Relaxed structures from a DFT study of Ru(acac)3 adsorbed on Si0.5Ge0.5(100)-(2×1), with one H on each dimer atom

They can include metastable forms and reference structures, such as a clean host or a free molecule. Learned potentials proposed many of the starting structures, and made any amorphous part.

A slab (C15Ge56H69O6RuSi56, net moment 1 μB), relaxed in r2SCAN+rVV10 with the first 64 atoms held:
203
Lattice="15.6507 0 0 0 15.6507 0 0 0 35" pbc="T T F"
H 3.106 1.932 5.044
H 12.511 1.949 5.015
H 0.802 1.977 5.049
H 4.72 1.985 5.044
H 7.021 1.953 5.046
H 8.6 1.961 5.017
H 10.97 1.971 5.021
H 14.876 1.952 5.017
H 0.786 5.855 5
H 3.148 5.877 5.029
H 4.722 5.863 5.037
H 7.016 5.871 5.036
H 8.607 5.855 5.006
H 10.966 5.875 5.018
H 12.543 5.861 5.042
H 14.841 5.87 5.036
H 0.775 9.786 5.017
H 3.144 9.796 5.021
H 4.685 9.774 5.015
H 7.051 9.777 5.017
H 8.627 9.803 5.049
H 10.931 9.757 5.044
H 12.545 9.81 5.044
H 14.847 9.778 5.046
H 0.782 13.68 5.006
H 3.14 13.701 5.018
H 4.718 13.687 5.042
H 7.015 13.696 5.036
H 8.612 13.68 5
H 10.973 13.703 5.029
H 12.547 13.688 5.037
H 14.841 13.697 5.036
Si 1.956 1.956 5.959
Si 5.869 1.956 5.959
Ge 9.782 1.956 5.959
Ge 13.694 1.956 5.959
Ge 1.956 5.869 5.959
Si 5.869 5.869 5.959
Ge 9.782 5.869 5.959
Si 13.694 5.869 5.959
Ge 1.956 9.782 5.959
Ge 5.869 9.782 5.959
Si 9.782 9.782 5.959
Si 13.694 9.782 5.959
Ge 1.956 13.694 5.959
Si 5.869 13.694 5.959
Ge 9.782 13.694 5.959
Si 13.694 13.694 5.959
Ge 1.956 0 7.343
Si 5.869 0 7.343
Si 9.782 0 7.343
Si 13.694 0 7.343
Si 1.956 3.913 7.343
Ge 5.869 3.913 7.343
Ge 9.782 3.913 7.343
Ge 13.694 3.913 7.343
Si 1.956 7.825 7.343
Si 5.869 7.825 7.343
Ge 9.782 7.825 7.343
Si 13.694 7.825 7.343
Ge 1.956 11.738 7.343
Ge 5.869 11.738 7.343
Si 9.782 11.738 7.343
Ge 13.694 11.738 7.343
Ge 7.826 0.003 8.72
Ge 0.025 3.922 8.744
Si 11.741 3.941 8.716
Si 3.892 3.964 8.706
Ge 0 7.822 8.724
Si 3.914 7.763 8.678
Si 11.765 7.791 8.691
Ge 7.851 11.742 8.74
Si 3.914 11.762 8.713
Si 11.717 11.787 8.702
Si 3.939 15.621 8.687
Si 11.739 15.595 8.674
Ge 7.82 3.955 8.79
Ge 7.795 7.787 8.763
Ge 15.646 11.777 8.786
Ge 15.62 15.619 8.76
Ge 11.758 1.936 9.986
Ge 3.938 1.956 9.989
Ge 3.934 9.758 9.984
Ge 11.762 9.779 9.986
Si 7.801 1.96 10.063
Si 15.628 1.955 10.056
Si 3.941 5.871 10.147
Si 7.806 9.775 10.055
Si 15.633 9.782 10.061
Si 11.767 13.698 10.129
Si 7.79 5.878 10.242
Ge 11.753 5.872 10.18
Ge 15.645 5.875 10.233
Ge 3.931 13.698 10.162
Ge 7.816 13.701 10.213
Si 15.616 13.706 10.223
Ge 1.947 1.934 11.363
Si 5.874 1.935 11.364
Ge 9.773 1.957 11.366
Si 13.698 1.964 11.356
Ge 9.775 9.75 11.366
Ge 1.952 9.773 11.37
Si 5.875 9.791 11.351
Si 13.703 9.763 11.354
Ge 2.017 5.87 11.639
Si 5.844 5.888 11.6
Si 13.687 5.867 11.647
Ge 1.93 13.726 11.624
Si 5.862 13.693 11.627
Ge 9.841 13.695 11.603
Si 13.67 13.723 11.574
Ge 9.754 5.899 11.656
Si 5.872 0.094 12.837
Si 13.707 0.118 12.819
Si 13.675 3.794 12.842
Si 13.701 7.937 12.842
Si 5.882 7.954 12.821
Si 5.854 11.632 12.824
Ge 13.671 11.644 12.847
Si 1.936 0.117 12.897
Ge 9.785 0.101 12.931
Ge 5.842 3.8 12.878
Si 9.762 7.951 12.93
Ge 1.982 11.642 12.927
Ge 9.802 11.624 12.919
Ge 1.986 3.784 12.95
Ge 9.791 3.801 12.957
Ge 1.968 7.938 12.971
Ge 3.919 0.69 14.109
Si 7.778 0.67 14.099
Si 15.626 0.683 14.066
Ge 11.805 0.755 14.143
Ge 15.594 3.134 14.125
Si 11.795 3.199 14.117
Si 7.79 8.543 14.073
Si 15.595 8.537 14.114
Ge 11.758 8.559 14.119
Ge 7.771 10.991 14.114
Si 11.757 11 14.129
Si 3.977 11.054 14.103
Si 3.936 3.131 14.165
Ge 7.791 3.114 14.191
Ge 4.001 8.617 14.16
Ge 15.628 10.984 14.157
H 2.783 5.869 15.376
H 3.933 0.09 15.523
H 7.753 0.102 15.479
H 15.581 0.144 15.459
H 11.854 3.732 15.51
H 9.169 5.883 15.483
H 7.714 8.045 15.475
H 15.517 8.015 15.511
H 11.798 11.521 15.527
H 4.024 11.606 15.489
H 11.862 0.205 15.578
H 3.989 3.609 15.574
H 7.727 3.61 15.639
H 15.528 3.632 15.58
H 11.83 8.017 15.556
H 4.105 8.103 15.601
H 7.729 11.516 15.559
H 15.579 11.515 15.6
H 1.361 5.338 16.315
C 2.256 5.959 16.326
H 1.941 7.001 16.432
C 9.463 5.941 16.535
H 10.262 6.671 16.643
H 5.891 1.25 16.715
H 9.833 4.951 16.813
O 7.288 5.454 17.255
O 4.395 5.873 17.294
C 8.269 6.273 17.378
C 3.168 5.6 17.462
C 5.843 1.162 17.802
O 5.522 3.464 17.994
H 6.491 0.349 18.125
H 4.808 0.922 18.053
H 9.159 8.032 18.144
C 8.279 7.404 18.189
C 6.215 2.477 18.418
H 1.529 4.887 18.609
C 2.595 5.067 18.632
Ru 5.832 5.331 18.613
C 7.2 7.87 18.965
H 6.564 9.893 19.093
O 6.112 7.247 19.157
C 7.236 2.534 19.374
H 8.27 9.664 19.518
H 7.72 1.598 19.614
C 7.275 9.231 19.593
C 3.245 4.859 19.844
O 7.249 4.855 19.935
C 7.683 3.663 20.073
O 4.496 5.036 20.065
H 6.975 9.166 20.639
H 1.414 4.266 20.826
H 9.582 4.205 20.87
C 2.468 4.415 21.047
C 8.767 3.517 21.102
H 9.153 2.501 21.155
H 2.897 3.487 21.429
H 2.57 5.161 21.838
H 8.376 3.804 22.08

A slab (C15Ge56H69O6RuSi56, net moment 1 μB), relaxed in r2SCAN+rVV10 with the first 64 atoms held:
203
Lattice="15.6507 0 0 0 15.6507 0 0 0 35" pbc="T T F"
H 3.106 1.932 5.044
H 12.511 1.949 5.015
H 0.802 1.977 5.049
H 4.72 1.985 5.044
H 7.021 1.953 5.046
H 8.6 1.961 5.017
H 10.97 1.971 5.021
H 14.876 1.952 5.017
H 0.786 5.855 5
H 3.148 5.877 5.029
H 4.722 5.863 5.037
H 7.016 5.871 5.036
H 8.607 5.855 5.006
H 10.966 5.875 5.018
H 12.543 5.861 5.042
H 14.841 5.87 5.036
H 0.775 9.786 5.017
H 3.144 9.796 5.021
H 4.685 9.774 5.015
H 7.051 9.777 5.017
H 8.627 9.803 5.049
H 10.931 9.757 5.044
H 12.545 9.81 5.044
H 14.847 9.778 5.046
H 0.782 13.68 5.006
H 3.14 13.701 5.018
H 4.718 13.687 5.042
H 7.015 13.696 5.036
H 8.612 13.68 5
H 10.973 13.703 5.029
H 12.547 13.688 5.037
H 14.841 13.697 5.036
Si 1.956 1.956 5.959
Si 5.869 1.956 5.959
Ge 9.782 1.956 5.959
Ge 13.694 1.956 5.959
Ge 1.956 5.869 5.959
Si 5.869 5.869 5.959
Ge 9.782 5.869 5.959
Si 13.694 5.869 5.959
Ge 1.956 9.782 5.959
Ge 5.869 9.782 5.959
Si 9.782 9.782 5.959
Si 13.694 9.782 5.959
Ge 1.956 13.694 5.959
Si 5.869 13.694 5.959
Ge 9.782 13.694 5.959
Si 13.694 13.694 5.959
Ge 1.956 0 7.343
Si 5.869 0 7.343
Si 9.782 0 7.343
Si 13.694 0 7.343
Si 1.956 3.913 7.343
Ge 5.869 3.913 7.343
Ge 9.782 3.913 7.343
Ge 13.694 3.913 7.343
Si 1.956 7.825 7.343
Si 5.869 7.825 7.343
Ge 9.782 7.825 7.343
Si 13.694 7.825 7.343
Ge 1.956 11.738 7.343
Ge 5.869 11.738 7.343
Si 9.782 11.738 7.343
Ge 13.694 11.738 7.343
Ge 7.826 0.002 8.724
Ge 0.025 3.922 8.738
Si 11.739 3.937 8.718
Si 3.891 3.965 8.702
Ge 0 7.825 8.72
Si 3.914 7.767 8.676
Si 11.764 7.792 8.691
Ge 7.851 11.745 8.744
Si 3.915 11.764 8.715
Si 11.716 11.789 8.706
Si 3.94 15.62 8.687
Si 11.738 15.595 8.677
Ge 7.822 3.954 8.79
Ge 7.796 7.789 8.764
Ge 15.647 11.779 8.785
Ge 15.621 15.615 8.756
Ge 11.752 1.934 9.993
Ge 3.937 1.957 9.983
Si 15.63 1.952 10.044
Ge 3.937 9.759 9.986
Ge 11.762 9.78 9.99
Si 7.806 1.96 10.066
Si 3.942 5.874 10.137
Si 7.806 9.777 10.059
Si 15.631 9.784 10.058
Si 11.762 13.701 10.139
Si 7.795 5.88 10.238
Ge 11.753 5.872 10.177
Ge 15.639 5.878 10.22
Ge 3.933 13.699 10.169
Ge 7.815 13.703 10.225
Si 15.619 13.705 10.225
Si 13.705 1.966 11.343
Ge 1.946 1.929 11.353
Si 5.873 1.939 11.355
Ge 9.77 1.953 11.387
Ge 1.95 9.778 11.364
Si 5.876 9.792 11.359
Ge 9.775 9.752 11.372
Si 13.704 9.761 11.356
Ge 2.012 5.872 11.614
Si 5.845 5.893 11.587
Si 13.689 5.867 11.64
Ge 1.933 13.73 11.634
Si 5.861 13.697 11.642
Ge 9.835 13.708 11.625
Si 13.674 13.724 11.573
Ge 9.758 5.894 11.656
Si 5.874 0.113 12.838
Si 13.711 0.124 12.805
Si 13.678 3.794 12.826
Si 5.884 7.947 12.825
Si 13.703 7.933 12.843
Si 5.852 11.628 12.84
Ge 13.675 11.643 12.846
Si 1.936 0.126 12.906
Ge 1.972 3.791 12.919
Ge 5.85 3.811 12.858
Ge 1.956 7.932 12.947
Si 9.766 7.945 12.928
Ge 1.982 11.638 12.933
Ge 9.802 11.626 12.932
Ge 9.772 0.109 12.977
Ge 9.802 3.804 12.97
Ge 3.922 0.718 14.111
Si 7.751 0.697 14.141
Si 15.621 0.697 14.065
Ge 11.824 0.764 14.14
Ge 15.594 3.15 14.118
Si 3.926 3.165 14.126
Si 11.816 3.197 14.119
Si 7.797 8.527 14.079
Si 15.599 8.526 14.114
Ge 3.982 8.59 14.148
Ge 11.76 8.553 14.12
Si 3.972 11.034 14.114
Ge 7.772 10.981 14.129
Si 11.764 10.993 14.127
Ge 7.789 3.142 14.198
Ge 15.628 10.975 14.16
H 3.952 0.139 15.535
H 7.648 0.146 15.52
H 15.57 0.158 15.458
H 3.947 3.697 15.52
H 11.922 3.706 15.511
H 7.734 8 15.475
H 15.549 7.992 15.508
H 11.821 11.501 15.53
H 4.014 11.576 15.504
H 11.96 0.228 15.571
H 7.699 3.671 15.633
H 15.553 3.674 15.563
H 9.597 5.349 15.594
H 4.041 8.046 15.585
H 11.822 8.021 15.559
H 7.729 11.502 15.576
H 15.578 11.507 15.603
H 9.912 14.279 15.628
H 11.11 5.757 16.39
C 10.027 5.715 16.53
H 9.661 6.72 16.728
C 9.949 14.039 16.695
H 5.379 1.91 16.79
H 10.638 13.212 16.849
H 8.94 13.734 16.982
O 9.55 0.612 17.332
O 9.96 3.542 17.426
C 10.333 15.255 17.483
C 9.708 4.767 17.649
C 5.285 2.009 17.875
O 7.575 2.376 18.116
H 5.054 3.057 18.076
H 4.467 1.381 18.22
H 12.076 14.337 18.253
C 11.473 15.234 18.281
C 6.596 1.653 18.508
Ru 9.445 2.058 18.712
C 9.221 5.301 18.856
H 9.064 6.371 18.883
C 11.973 0.666 19.029
H 14.011 1.263 19.094
O 11.369 1.765 19.22
C 6.663 0.609 19.438
C 13.346 0.581 19.629
H 13.757 15.226 19.57
H 5.733 0.106 19.66
O 8.982 0.611 20.006
C 9.023 4.607 20.045
C 7.795 0.161 20.132
O 9.17 3.345 20.21
H 13.313 0.91 20.668
H 8.349 13.898 20.884
H 8.487 6.409 21.111
C 7.658 14.705 21.138
H 6.645 14.314 21.187
C 8.63 5.346 21.29
H 7.711 4.914 21.689
H 9.403 5.207 22.048
H 7.95 15.076 22.122

A slab (C15Ge56H69O6RuSi56, net moment 1 μB), relaxed in r2SCAN+rVV10 with the first 64 atoms held:
203
Lattice="15.6507 0 0 0 15.6507 0 0 0 35" pbc="T T F"
H 3.106 1.932 5.044
H 12.511 1.949 5.015
H 0.802 1.977 5.049
H 4.72 1.985 5.044
H 7.021 1.953 5.046
H 8.6 1.961 5.017
H 10.97 1.971 5.021
H 14.876 1.952 5.017
H 0.786 5.855 5
H 3.148 5.877 5.029
H 4.722 5.863 5.037
H 7.016 5.871 5.036
H 8.607 5.855 5.006
H 10.966 5.875 5.018
H 12.543 5.861 5.042
H 14.841 5.87 5.036
H 0.775 9.786 5.017
H 3.144 9.796 5.021
H 4.685 9.774 5.015
H 7.051 9.777 5.017
H 8.627 9.803 5.049
H 10.931 9.757 5.044
H 12.545 9.81 5.044
H 14.847 9.778 5.046
H 0.782 13.68 5.006
H 3.14 13.701 5.018
H 4.718 13.687 5.042
H 7.015 13.696 5.036
H 8.612 13.68 5
H 10.973 13.703 5.029
H 12.547 13.688 5.037
H 14.841 13.697 5.036
Si 1.956 1.956 5.959
Si 5.869 1.956 5.959
Ge 9.782 1.956 5.959
Ge 13.694 1.956 5.959
Ge 1.956 5.869 5.959
Si 5.869 5.869 5.959
Ge 9.782 5.869 5.959
Si 13.694 5.869 5.959
Ge 1.956 9.782 5.959
Ge 5.869 9.782 5.959
Si 9.782 9.782 5.959
Si 13.694 9.782 5.959
Ge 1.956 13.694 5.959
Si 5.869 13.694 5.959
Ge 9.782 13.694 5.959
Si 13.694 13.694 5.959
Ge 1.956 0 7.343
Si 5.869 0 7.343
Si 9.782 0 7.343
Si 13.694 0 7.343
Si 1.956 3.913 7.343
Ge 5.869 3.913 7.343
Ge 9.782 3.913 7.343
Ge 13.694 3.913 7.343
Si 1.956 7.825 7.343
Si 5.869 7.825 7.343
Ge 9.782 7.825 7.343
Si 13.694 7.825 7.343
Ge 1.956 11.738 7.343
Ge 5.869 11.738 7.343
Si 9.782 11.738 7.343
Ge 13.694 11.738 7.343
Ge 0.025 3.918 8.74
Si 11.739 3.939 8.717
Si 3.892 3.963 8.703
Ge 0 7.823 8.717
Si 3.914 7.768 8.674
Si 11.764 7.795 8.691
Ge 7.851 11.744 8.745
Si 3.915 11.766 8.713
Si 11.715 11.787 8.707
Si 3.941 15.619 8.689
Ge 7.826 15.649 8.725
Si 11.738 15.591 8.678
Ge 7.822 3.954 8.789
Ge 7.796 7.793 8.763
Ge 15.647 11.783 8.783
Ge 15.62 15.617 8.759
Ge 11.758 1.933 9.989
Ge 3.939 1.956 9.987
Ge 3.934 9.761 9.981
Ge 11.754 9.78 9.995
Si 15.63 9.785 10.048
Si 7.806 1.959 10.063
Si 15.63 1.952 10.054
Si 3.94 5.873 10.134
Si 7.806 9.779 10.062
Si 11.761 13.698 10.143
Si 7.793 5.881 10.233
Ge 11.754 5.875 10.173
Ge 15.64 5.874 10.217
Ge 3.934 13.7 10.172
Ge 7.817 13.7 10.23
Si 15.618 13.708 10.229
Si 13.707 9.761 11.344
Ge 1.95 1.928 11.362
Si 5.877 1.936 11.361
Ge 9.774 1.95 11.375
Si 13.702 1.965 11.355
Ge 1.945 9.778 11.356
Si 5.871 9.794 11.351
Ge 9.769 9.754 11.385
Ge 2.011 5.873 11.612
Si 5.843 5.899 11.579
Ge 9.756 5.912 11.647
Si 13.69 5.869 11.635
Ge 1.933 13.728 11.636
Si 5.862 13.69 11.647
Ge 9.837 13.685 11.635
Si 13.672 13.72 11.58
Si 5.872 0.108 12.847
Si 13.712 0.121 12.821
Si 13.683 3.802 12.834
Si 13.701 7.935 12.826
Si 5.884 7.952 12.811
Si 5.857 11.62 12.841
Ge 13.667 11.635 12.84
Si 1.941 0.123 12.914
Ge 1.977 3.795 12.925
Ge 5.842 3.818 12.854
Ge 9.806 3.816 12.94
Ge 1.949 7.934 12.939
Si 9.758 7.948 12.942
Ge 1.976 11.633 12.928
Ge 9.78 0.103 12.962
Ge 9.797 11.612 12.965
Ge 3.926 0.72 14.124
Si 7.767 0.704 14.12
Si 15.627 0.698 14.074
Ge 11.814 0.771 14.146
Si 3.93 3.164 14.136
Si 11.803 3.212 14.107
Ge 15.599 3.152 14.123
Si 7.778 8.518 14.095
Ge 11.768 8.542 14.115
Si 15.592 8.525 14.106
Ge 3.978 8.586 14.133
Si 3.967 11.033 14.104
Si 11.775 10.975 14.143
Ge 7.8 3.153 14.165
Ge 7.757 10.968 14.158
Ge 15.622 10.973 14.154
H 7.704 0.176 15.516
H 15.577 0.164 15.468
H 3.969 3.687 15.534
H 11.864 3.742 15.502
H 7.668 7.972 15.475
H 11.885 7.989 15.54
H 15.541 7.986 15.499
H 11.882 11.464 15.542
H 3.996 11.585 15.49
H 3.964 0.158 15.554
H 11.896 0.252 15.59
H 7.749 3.68 15.611
H 15.556 3.677 15.569
H 9.827 6.464 15.648
H 4.031 8.023 15.563
H 7.676 11.483 15.599
H 15.573 11.503 15.598
H 9.501 13.2 15.562
H 11.062 13.547 16.289
C 9.986 13.55 16.476
C 9.877 6.232 16.716
H 9.669 14.57 16.685
H 10.566 5.404 16.867
H 5.315 9.842 16.865
H 8.871 5.931 17.017
O 9.487 8.459 17.346
O 9.907 11.388 17.397
C 10.274 7.453 17.49
C 9.675 12.618 17.612
C 5.232 9.875 17.953
O 7.528 10.236 18.141
H 12.032 6.543 18.234
H 4.978 10.903 18.22
C 11.429 7.44 18.267
H 4.432 9.21 18.273
C 6.557 9.514 18.555
Ru 9.408 9.92 18.709
C 9.212 13.17 18.82
H 9.067 14.241 18.839
C 11.94 8.529 18.999
H 13.976 9.134 19.037
O 11.339 9.63 19.191
H 13.736 7.444 19.517
C 6.641 8.471 19.484
C 13.321 8.448 19.579
H 5.716 7.964 19.719
O 8.967 8.486 20.023
C 9.024 12.489 20.018
C 7.784 8.028 20.163
O 9.164 11.227 20.195
H 13.3 8.778 20.618
H 8.356 6.116 20.903
H 8.509 14.304 21.071
H 6.656 6.524 21.233
C 7.667 6.919 21.169
C 8.656 13.244 21.261
H 7.745 12.817 21.685
H 9.444 13.116 22.006
H 7.971 7.289 22.15

A slab (C15Ge56H69O6RuSi56, net moment 1 μB), relaxed in r2SCAN+rVV10 with the first 64 atoms held:
203
Lattice="15.6507 0 0 0 15.6507 0 0 0 35" pbc="T T F"
H 3.106 1.932 5.044
H 12.511 1.949 5.015
H 0.802 1.977 5.049
H 4.72 1.985 5.044
H 7.021 1.953 5.046
H 8.6 1.961 5.017
H 10.97 1.971 5.021
H 14.876 1.952 5.017
H 0.786 5.855 5
H 3.148 5.877 5.029
H 4.722 5.863 5.037
H 7.016 5.871 5.036
H 8.607 5.855 5.006
H 10.966 5.875 5.018
H 12.543 5.861 5.042
H 14.841 5.87 5.036
H 0.775 9.786 5.017
H 3.144 9.796 5.021
H 4.685 9.774 5.015
H 7.051 9.777 5.017
H 8.627 9.803 5.049
H 10.931 9.757 5.044
H 12.545 9.81 5.044
H 14.847 9.778 5.046
H 0.782 13.68 5.006
H 3.14 13.701 5.018
H 4.718 13.687 5.042
H 7.015 13.696 5.036
H 8.612 13.68 5
H 10.973 13.703 5.029
H 12.547 13.688 5.037
H 14.841 13.697 5.036
Si 1.956 1.956 5.959
Si 5.869 1.956 5.959
Ge 9.782 1.956 5.959
Ge 13.694 1.956 5.959
Ge 1.956 5.869 5.959
Si 5.869 5.869 5.959
Ge 9.782 5.869 5.959
Si 13.694 5.869 5.959
Ge 1.956 9.782 5.959
Ge 5.869 9.782 5.959
Si 9.782 9.782 5.959
Si 13.694 9.782 5.959
Ge 1.956 13.694 5.959
Si 5.869 13.694 5.959
Ge 9.782 13.694 5.959
Si 13.694 13.694 5.959
Ge 1.956 0 7.343
Si 5.869 0 7.343
Si 9.782 0 7.343
Si 13.694 0 7.343
Si 1.956 3.913 7.343
Ge 5.869 3.913 7.343
Ge 9.782 3.913 7.343
Ge 13.694 3.913 7.343
Si 1.956 7.825 7.343
Si 5.869 7.825 7.343
Ge 9.782 7.825 7.343
Si 13.694 7.825 7.343
Ge 1.956 11.738 7.343
Ge 5.869 11.738 7.343
Si 9.782 11.738 7.343
Ge 13.694 11.738 7.343
Ge 7.827 -0.001 8.723
Ge 0.024 3.919 8.743
Si 11.74 3.94 8.719
Si 3.891 3.963 8.702
Ge 0 7.823 8.72
Si 3.913 7.765 8.671
Si 11.764 7.794 8.692
Ge 7.852 11.742 8.744
Si 3.914 11.765 8.711
Si 11.716 11.787 8.706
Si 3.939 15.62 8.686
Si 11.738 15.593 8.677
Ge 7.822 3.956 8.79
Ge 7.797 7.793 8.764
Ge 15.646 11.779 8.786
Ge 15.62 15.617 8.76
Ge 11.758 1.934 9.989
Ge 3.935 1.955 9.985
Ge 3.933 9.758 9.974
Ge 11.759 9.779 9.993
Si 7.805 1.96 10.062
Si 15.627 1.951 10.056
Si 3.939 5.872 10.134
Si 7.811 9.777 10.064
Si 15.63 9.783 10.056
Si 11.764 13.698 10.139
Si 7.796 5.883 10.237
Ge 11.754 5.875 10.178
Ge 15.637 5.875 10.224
Ge 3.93 13.701 10.165
Ge 7.817 13.7 10.224
Si 15.618 13.707 10.229
Si 5.869 9.789 11.342
Ge 1.947 1.929 11.363
Si 5.873 1.934 11.356
Ge 9.773 1.954 11.374
Si 13.699 1.963 11.359
Ge 1.952 9.777 11.357
Ge 9.778 9.755 11.386
Si 13.705 9.756 11.352
Ge 2.012 5.872 11.615
Si 5.843 5.898 11.579
Si 13.686 5.871 11.647
Ge 1.934 13.728 11.634
Si 5.858 13.692 11.633
Ge 9.839 13.687 11.624
Si 13.672 13.719 11.58
Ge 9.759 5.913 11.657
Si 5.866 0.103 12.839
Si 13.709 0.118 12.824
Ge 5.839 3.813 12.85
Si 13.678 3.798 12.841
Si 13.693 7.937 12.848
Si 5.884 7.951 12.811
Si 5.849 11.622 12.819
Ge 13.666 11.634 12.841
Si 1.939 0.122 12.912
Ge 1.975 3.794 12.927
Ge 9.805 3.813 12.949
Ge 1.959 7.935 12.941
Si 9.77 7.955 12.95
Ge 1.984 11.635 12.927
Ge 9.78 0.1 12.951
Ge 9.809 11.619 12.959
Ge 3.924 0.717 14.121
Si 7.765 0.692 14.106
Si 15.626 0.696 14.074
Ge 15.597 3.149 14.126
Si 3.929 3.161 14.136
Si 11.801 3.201 14.118
Si 7.783 8.533 14.079
Si 15.601 8.524 14.105
Ge 3.986 8.59 14.14
Si 3.977 11.033 14.105
Ge 7.754 10.976 14.117
Ge 15.628 10.977 14.148
Ge 11.807 0.757 14.15
Ge 7.792 3.137 14.159
Ge 11.765 8.551 14.155
Si 11.778 10.992 14.161
H 7.703 0.169 15.503
H 15.579 0.16 15.468
H 3.972 3.682 15.534
H 11.861 3.736 15.511
H 9.931 6.362 15.542
H 7.674 8.031 15.475
H 15.568 7.979 15.494
H 11.884 11.53 15.543
H 4.025 11.579 15.494
H 3.966 0.152 15.55
H 11.869 0.214 15.588
H 7.719 3.633 15.612
H 15.556 3.672 15.572
H 4.048 8.046 15.577
H 11.848 7.995 15.58
H 7.634 11.488 15.558
H 15.587 11.521 15.587
H 9.663 13.075 15.669
H 8.445 5.921 16.373
C 9.531 5.978 16.483
H 9.915 4.975 16.658
C 9.606 13.302 16.738
H 14.203 9.679 16.858
H 8.905 14.119 16.892
H 10.607 13.614 17.046
O 9.619 8.141 17.401
O 10.018 11.074 17.352
C 9.224 12.072 17.506
C 9.865 6.913 17.61
C 14.297 9.675 17.946
O 12.001 9.312 18.126
H 14.573 8.658 18.235
H 15.088 10.36 18.243
C 8.071 12.069 18.287
H 7.458 12.959 18.26
C 12.971 10.024 18.554
Ru 10.122 9.608 18.709
H 10.513 5.293 18.82
C 10.356 6.363 18.807
H 5.534 10.378 18.989
C 7.574 10.97 19.012
O 8.191 9.878 19.202
C 12.889 11.045 19.508
C 6.186 11.027 19.58
H 5.779 12.035 19.564
H 13.816 11.542 19.758
C 10.56 7.042 20.004
O 10.56 11.033 20.035
O 10.405 8.301 20.188
C 11.746 11.476 20.195
H 6.19 10.64 20.599
H 11.101 5.226 21.044
H 11.136 13.332 21.047
C 10.971 6.289 21.234
C 11.87 12.548 21.24
H 12.868 12.98 21.272
H 11.903 6.709 21.617
H 10.216 6.429 22.01
H 11.634 12.122 22.218
